Q: What does r²SCAN+rVV10 give for Cs2PuCl4F2 [C2/m]?
A: The m*h,b is 5.7 m0 and the hole effective mass at 4 degrees from the direction perpendicular to the ab plane is 31 m0.

Q: What does DFT (r2SCAN) give for Zn3GaB6PO12 [R3m]?
A: The effective hole mass parallel to the ab plane is 2.5 m0 and the hole mass parallel to the c-axis is 16 m0.

Q: What does r²SCAN+rVV10 give for RbHBrCl [Cm]?
A: The hole effective mass at 27° from [101] is 1.6 m0, the m*h,b is 3.0 m0 and the hole effective mass at 18° from [10−1] is 13 m0.

Task: estimate the r²SCAN+rVV10 result for Rb2LiYSb2 [Ibam].
Answer: a-axis hole mass mh,a 0.53 m0, hole mass parallel to the c-axis 0.59 m0 and m*h,b 7.2 m0

Task: estimate the DFT (r2SCAN) result for Cs2Al2As2O7 [Imm2].
Answer: m*h,b 2.2 m0 and a-axis hole mass mh,a 5.9 m0

Q: What does DFT (r2SCAN) give for AlB12C2 [Cm]?
A: The mh at 2° to [100] is 0.36 m0, the m*h,b is 0.56 m0 and the hole effective mass at 2 degrees from the direction perpendicular to the ab plane is 1.2 m0.

Task: estimate the DFT (r2SCAN) result for NaGdMgWO6 [P21].
Answer: m*h,b 5.1 m0, hole effective mass at 3° from the a* axis 5.6 m0 and hole effective mass at 3° from the c axis 32 m0

Q: What does r²SCAN+rVV10 give for NaYbCl4 [P2/c]?
A: The hole effective mass at 20° from [10−1] is 5.4 m0, the m*h,b is 13 m0 and the hole effective mass at 15° from [101] is 22 m0.